Formula	Space group	Case	Functional	ΔV on adding one F atom [Å³]	M_tot(host cell + one F atom) − M_tot(host cell) [Bohr magnetons]
Gd2Ru2O7	Fd-3m	interstitial F	DFT (r2SCAN)	5.1	0.90
Ni3Si2	Cmcm, #63	interstitial F atom (F_i)	DFT (r2SCAN)	14.9	0.00
HfTa2N	P4/nmm, #129	interstitial F atom (F_i)	DFT (r2SCAN)	5.4	0.00